Simulation summary

| Formula | Symmetry | Method | Formation energy [eV/atom] |
|---|---|---|---|
| Ag2In2Sb | Cm | PET-OMAD-S (machine-learned potential) | 0.06 |